HSE06-D3(BJ)//r2SCAN+rVV10 gives the etch step (*O)(*Si)(*SiF)SiF + HF(g) → (*O)(*SiF)SiF2 + *SiH (HF breaking the Si-Si back bond; O inserted in one of its back bonds) on Si(100)-(2×1), with one F on each dimer atom (1.18 nm² cell) (remark: its k-points omit Γ, so the gap may be too wide) a computed energy gap E_g of the thin slab with its surface states prior to the reaction of 2.10 eV, a highest occupied level of the slab relative to the vacuum level before reaction of -7.22 eV, a lowest unoccupied level of the slab relative to the vacuum level before reaction of -5.11 eV, a computed E_gap (thin slab, incl. surface states, TS) of 2.01 eV and a computed gap between the highest occupied and lowest unoccupied levels of the thin slab with adsorbed products, including surface states of 2.13 eV.
HSE06-D3(BJ)//r2SCAN+rVV10 gives the etch step (*O)3Si(OH) + H2O(g) → (*O)2Si(OH)2 + *OH (H2O breaking the Si-O back bond) on amorphous SiO2 with 1.4 free OH per nm² (at the Si that starts bonded to O at 1.62, O at 1.64, O at 1.64 and O at 1.66 Å, whose 1.66 Å bond breaks, 1.45 nm² cell) (remark: one patch of a glass that a learned potential made; one site of one small amorphous model; the surface is metastable, as it has a lower form) a computed energy gap E_g of the thin slab with its surface states prior to the reaction of 6.90 eV, a highest occupied level of the slab relative to the vacuum level before reaction of -8.95 eV and a lowest unoccupied level of the slab relative to the vacuum level before reaction of -2.05 eV.